1. c-Si, pair made of Mn in an interstitial position and B on a lattice site (Mnᵢ–B_Si), charge 0, spin 2, about Cs symmetry, nucleus: Si with 4 Si at 2.35 to 2.46 Å and 1 Mn at 2.46 Å, 2.46 Å from the atom with the most spin, mean of 2 alike: DD-PBE0 on HSE06 geometries (remark: the isotropic part lacks core polarization) ²⁹Si Fermi contact term 4.50 MHz, silicon-29 dipolar hyperfine coupling constant (A∥ − A_iso)/2 1.54 MHz
2. step in which adsorbed CH₃C(CH)O and adsorbed O react to give adsorbed CH₃C(C)O and adsorbed OH on Mo(110): optB88-vdW//rev-vdW-DF2 (remark: not checked against measurements) surface reaction energy ΔE, each adsorbate in its own cell 0.79 eV
3. ferroelectric orthorhombic HfO₂, oxygen divacancy (V_O–V_O), charge -1, spin 1/2, on the O site with 4 Hf at a mean 2.18 Å and the O site with 4 Hf at a mean 2.18 Å, about C1 symmetry, nucleus: Hf with 5 O at 2.10 to 2.23 Å, with the most spin: HSE06 hybrid DFT (remark: hardly checked against measurements for such a metal; this charge is never the stable one; the electron may be partly the host's own; the orbital term is left out, and may be large; the isotropic part lacks core polarization) smallest-magnitude principal value of the ¹⁷⁷Hf hyperfine tensor -9.82 MHz, ¹⁷⁷Hf principal hyperfine coupling constant (middle by magnitude) -19.2 MHz, ¹⁷⁷Hf principal hyperfine coupling constant (largest in magnitude) -33.5 MHz
4. SrIrO₃(001)/wz-Al₀.₆₇Sc₀.₃₃N(0001)/SrIrO₃(001) heterostructure in short circuit with SrO electrode termination at both interfaces, 8 cation planes thick, ordered alloy with zigzag chains of the rarer cation, cubic perovskite SrIrO3 strained to fit the film, single domain, polarity named as it started, at the interface that the polarization points toward: r2SCAN+rVV10 (remark: not checked against measurements; the electrode is strained by up to 5.1%; the film didn't stay uniform, so its phase and any polarization are only the starting ones; an electrode reconstructed; an interface reacted) number of contacts per unit area between film Sc and electrode Sr atoms 8.4 per nm², minimum Sc(film)–Sr(electrode) interatomic distance d_min 3.38 Å, mean interfacial bond length between film Sc and electrode Sr 3.70 Å
5. aluminum–argon neutral-atom pair in isolation, zero of energy at infinitely separated atoms, lowest electronic state obtained: scalar-relativistic Hartree-Fock (remark: not checked against measurements) interatomic potential at 0.9 Å 108.6 eV, interatomic potential at 1 Å 77.09 eV, interatomic potential at 1.1 Å 53.77 eV, interatomic potential at 1.2 Å 36.86 eV, interatomic potential at 1.3 Å 25.13 eV, interatomic potential at 1.4 Å 17.20 eV
6. the reaction RhCl3* + Al* → RhCl2* + AlCl* on Al/Rh-terminated RhAl(110): RPBE//rev-vdW-DF2 (remark: a lower minimum lies just before the saddle; no saddle was found on the path; the top lies below the separated reactants or products) peak energy of the proposed reaction pathway with respect to the separately adsorbed reactants -0.65 eV
7. N1 Zr1 in Fm3̄m, Si in an interstitial position (Siᵢ): RPBE on r2SCAN geometries (remark: not checked against measurements; it pushes an atom of N off its site) solution energy of Si relative to bulk Si 6.73 eV
8. N on O's site in amorphous In-Ga-Zn oxide (In:Ga:Zn = 3:1:2), at an O site originally bonded to In at 2.10 Å, In at 2.18 Å, In at 2.21 Å, In at 2.27 Å: HSE06 (relaxed in HSE06) (remark: a learned potential made the glass; not checked against measurements, and a related check on crystals missed; one site in one model) reaction energy for filling the oxygen vacancy with ½N₂ (charge state 0 → -1, Fermi level at the CBM, negative if favorable) 0.40 eV, reaction energy for filling the oxygen vacancy with ½N₂ (charge state +2 → -1, Fermi level at the CBM, negative if favorable) 0.72 eV
9. α-quartz SiO2 in P3221, Zn on Si's site, charge -1, spin 1/2, about C2 symmetry, nucleus: Zn with 4 O at 1.84 to 1.86 Å, part of the defect, 1.84 Å from the atom with the most spin: DD-PBE0 on HSE06 geometries (remark: the isotropic part lacks core polarization) ⁶⁷Zn isotropic hyperfine interaction A_iso -86.7 MHz, Zn-67 anisotropic HFCC A_dip (A∥ = A_iso + 2A_dip) -18.6 MHz
10. amorphous In-Ga oxide (In:Ga = 3:1), In atom (with a share of the trapped electrons; neighbours O at 2.07, 2.14 and 2.15 Å; nearest metal In at 2.87 Å; 1.81 Å from the defect) at an O vacancy (charge 0; the missing O was bonded to 4 In; nearest metals In at 1.8 Å, In at 2.2 Å, In at 2.3 Å, In at 2.4 Å and Ga at 3.6 Å): r2SCAN meta-GGA (remark: not checked against measurements; a learned potential made the glass; with the core hole its sign may differ) ΔEB(In 1s, initial state) with respect to the pristine-film In average 0.33 eV, initial-state In 1s core-level shift (CLS) from the same atom's binding energy in the pristine structure -0.21 eV
11. hydrogen interstitial defect in amorphous In-Ga-Zn oxide of metal composition In:Ga:Zn = 2:1:1: DD-PBE0 (remark: a learned potential made the glass; not checked against measurements; leaves out levels buried in the valence band; some of its traps are shallow in r2SCAN, and may ionise in a larger cell) standard deviation over sites of the filled Kohn-Sham defect level (charge -1, as a hydroxyl beside two trapped electrons) 0.46 eV
12. gas-phase reaction HF + SiCl(OSiH3)3 → HCl + SiF(OSiH3)3, second reactant: a molecular model of a chloride; surface modeled: silica: transition-state theory with Eckart tunneling on ωB97M-V//ωB97X-D3(BJ) (remark: not checked against measurements) log10 k at 100 °C (high-pressure limit, k in cm³ molecule⁻¹ s⁻¹) -29.9, log10 k at 200 °C (high-pressure limit, k in cm³ molecule⁻¹ s⁻¹) -26.6, log10 k at 300 °C (high-pressure limit, k in cm³ molecule⁻¹ s⁻¹) -24.3, log10 k at 400 °C (high-pressure limit, k in cm³ molecule⁻¹ s⁻¹) -22.7
13. yttrium–antimony neutral-atom pair in isolation, lowest state found, φ defined by V(r) = (Z_1Z_2e²/4πε_0r)φ(r): scalar-relativistic r2SCAN (remark: not checked against measurements) screening function χ at an internuclear separation of 1.3 Å 0.00347, screening function χ at an internuclear separation of 1.4 Å 0.00255, screening function χ at an internuclear separation of 1.5 Å 0.00186, screening function χ at an internuclear separation of 1.6 Å 0.00135, screening function χ at an internuclear separation of 1.8 Å 0.000658, screening function χ at an internuclear separation of 2 Å 0.000228
14. Pb2ZrTiO6 in R3m, Ge on Ti's site: r2SCAN with HSE06 band edges (remark: a charge may not be stable; a further charge may be stable) highest stable charge state 1 e, lowest thermodynamically stable charge state 0.00 e
15. SiHCH₃* → CH₃* + SiH* on Si-terminated NbSi₂(101̄2): rev-vdW-DF2 (remark: not checked against measurements) surface reaction energy ΔE, each adsorbate in its own cell -0.14 eV
16. manganese solute at the Σ11[11̄0](113) symmetrical tilt grain boundary in face-centered cubic iridium, replacing Ir at the most compressed boundary site, coverage of one solute atom per 0.86 nm²: r2SCAN meta-GGA (remark: this method missed its lab check) segregation energy relative to a substitutional site in bulk Ir (negative = favorable segregation) -0.02 eV
17. amorphous In-Ga-Zn oxide (In:Ga:Zn = 3:1:1), In atom (neighbours O at 2.03, 2.03, 2.07 and 2.29 Å; nearest metal Ga at 3.23 Å; 2.6 Å from the defect) at an O vacancy (charge +1; the missing O was bonded to 2 In and 1 Ga; nearest metals Ga at 1.9 Å, In at 2.2 Å, In at 2.6 Å, In at 3.5 Å and In at 3.7 Å): HSE06 on r2SCAN geometries (remark: a learned potential made the glass; it may ionize in a larger cell; this form is never the stable one in HSE06) site-projected s spin magnetisation (PAW sphere) 0.008 electrons, l = 1 projected spin population in the atom's PAW augmentation sphere 0.001 electrons, atomic d spin population ρd within the PAW radius 0.000 electrons
18. Ga1 Sb1 in F4̄3m, O_Sb at the ISF on the (111) plane, defect charge of +1: HSE06 on r2SCAN geometries (remark: not checked against measurements) dopant segregation energy at the site closest to the fault plane, taken from the side of the polar fault with the lower dopant energy, negative values meaning segregation is favored -0.037 eV
19. adsorbate-free Ru(0001), surface Ru atom (bonded to 9 Ru, and to 2 C of the adsorbate; 0.1 Å above the adsorbate-free surface's top heavy atom; one of 2 alike) beside intact adsorbed 3-hexyne, adsorbed at an areal density of 0.99/nm²: r2SCAN+rVV10 min. Ru-Ru bond distance 2.59 Å, maximum bond distance r_max(Ru–Ru) 2.88 Å, shortest surface–adsorbate Ru–C distance 2.10 Å, d_max(Ru–C) to the adsorbate 2.25 Å
20. reaction Mo((CH3)3CN)2(N(CH3)2)* → Mo((CH3)3CN)2* + N(CH3)2* on Mo/N-terminated β-Mo2N(001): r2SCAN+rVV10//rev-vdW-DF2 (remark: the same calculation in rev-vdW-DF2 missed its lab check; the program warned about an electronic state) ETS − EIS, with the adsorbed reactant as initial state 0.75 eV
21. gas-phase reaction WF5 → WF4 + F: a collision-limit estimate on PBE0-D3(BJ) (remark: not checked against measurements) log₁₀ of the upper-bound high-pressure-limit rate coefficient in s⁻¹ at 200 °C -33.9, log₁₀ of the upper-bound high-pressure-limit rate coefficient in s⁻¹ at 300 °C -25.2, log₁₀ of the upper-bound high-pressure-limit rate coefficient in s⁻¹ at 400 °C -19.0
22. gas-phase ion-pair formation e⁻ + ZrF4(PMe3) → ZrF3(PMe3)⁺ + F⁻ + e⁻: PBE0-D3(BJ)//ωB97X-D3(BJ) (remark: not checked against measurements) reaction threshold energy from thermochemistry at 0 K 8.74 eV
23. reduced-density amorphous InGaZnO₄ (ρ = 5.53 g cm⁻³), O atom (bonded to 3 In; to 3 In and 1 Zn without the defect; 3.10 Å from the defect) at an O vacancy holding one H (charge -1; as H on metal; the missing O was bonded to 1 In and 2 Zn; nearest metals Zn at 1.2 Å, In at 1.9 Å, Zn at 2.1 Å, Ga at 3.1 Å and Zn at 3.7 Å): r2SCAN meta-GGA (remark: not checked against measurements; a learned potential made the glass; metals trap two of the electrons, and in HSE06 such forms are almost never as stable as charge +1; includes a lasting rearrangement of the glass; without the cell's charged background, about 0.2 eV higher per unit of positive charge; with the core hole its sign may differ) ΔEB(O 1s, initial state) with respect to the pristine-film O average -0.38 eV, initial-state O 1s core-level shift (CLS) from the same atom's binding energy in the pristine structure -0.65 eV
24. amorphous oxide with a metal composition of In:Ga:Zn = 10:1:1, In atom (bonded to 6 O; 3.82 Å from the defect) at interstitial H (charge +1; as a hydroxyl; nearest metals Zn at 2.2 Å, In at 2.5 Å, In at 2.6 Å, In at 2.7 Å and In at 2.9 Å): LAK on r2SCAN geometries (remark: such values missed their lab check, which had only other elements; a learned potential made the glass) ¹¹⁵In nuclear quadrupole coupling constant (C_Q) -236 MHz
25. interstitial Ga in a-SiCN:H with 21 at.% H, EF = Eg/2 above the VBM: r2SCAN meta-GGA (remark: not checked against measurements; the glass is a bond-switching model; no lower charge was tried; the guest binds to a flaw of the glass in some cells) q of the most stable charge state 0.00 e
26. monoclinic HfO2(010) between W(110) electrodes with 5.6 more O per nm², W atom (bonded to 1 O at 2.41 Å, 8 W at 2.57 to 3.22 Å and 1 Al at 2.69 Å; bonded to the added Al; in the electrode's outer plane) at Al on W's site (in the electrode's outer plane) in a stack: r2SCAN ΔSCF (remark: atoms' shifts narrowly missed their lab check; one small model of the interface) W 4f7/2 binding energy relative to the Fermi level, calibrated to one measured line 30.73 eV, W 4f CLS vs. the average BE in the defect-free electrode interior -0.37 eV
27. MoAl12 in Im-3: optB88-vdW//rev-vdW-DF2 harmonic formation enthalpy at 298 K -0.137 eV per atom
28. fluorinated monoclinic ZrO₂(001) with a bridging F density of 7.5 nm⁻², after HF adsorption at 7.5 nm⁻², removal of one surface atom as ZrF4(g), 1.07 nm² surface cell: r2SCAN+rVV10 (remark: not checked against measurements; a rebuilt layer, which a real surface needn't reach; an upper bound) removal energy at the easiest site found, with any ligands taken from the surface 4.59 eV
29. amorphous oxide with a metal composition of In:Ga:Zn = 5:1:6, O atom (of a hydroxyl; neighbours In at 2.14 Å (which has 5 O), In at 2.20 Å (6 O), Zn at 2.47 Å (5 O); H at 0.994 Å; 0.99 Å from the defect) at interstitial H (charge +1; as a hydroxyl; nearest metals In at 2.5 Å, In at 2.7 Å, In at 2.7 Å, Zn at 2.8 Å and Zn at 3.0 Å), convolved with a 1 eV broadening function, energies calibrated on the observed peak of ZnO: r2SCAN with a full core hole (remark: not checked against measurements; a learned potential made the glass) O K-edge absorption cross section at the 1st of 3 peaks 0.89 Mb, O K-edge absorption cross section at the 2nd of 3 peaks 1.08 Mb, O K-edge XAS peak height (absolute cross section, 3rd of 3 peaks) 1.27 Mb
30. gaseous RuH(CO), name: carbonylhydridoruthenium: CCSD(T)//ωB97X-D3(BJ) (remark: not checked against measurements) vertical IE 8.18 eV, adiabatic ionisation energy 8.05 eV, vertical electron affinity (VEA) 0.92 eV
31. amorphous In-Ga-Zn oxide (In:Ga:Zn = 4:1:1), O atom (bonded to 4 In at 2.17 to 2.31 Å), defect-free, quenched sample 2: LAK on r2SCAN geometries (remark: such values missed their lab check; a learned potential made the glass) C_Q(¹⁷O) -1.96 MHz
32. Al(CH3)F2 adsorbed on Al-terminated γ-TiAl(110): detailed balance with unit sticking on optB88-vdW//rev-vdW-DF2 (remark: the same calculation in rev-vdW-DF2 missed its lab check on binding energies) base-10 logarithm of the desorption rate constant in s⁻¹ at 200 °C -2.5, base-10 logarithm of the desorption rate constant in s⁻¹ at 300 °C 1.0, base-10 logarithm of the desorption rate constant in s⁻¹ at 400 °C 3.3